First-principles data

[r2SCAN+rVV10] CuCd2AlSe2S2 (space group Cm): net magnetization = 0.00 μ_B/atom